DFT results

When a 2D sheet of CuSnO2 is calculated with DFT-PBE (remark: doubtful), the E_vac − E_F is 5.08 eV.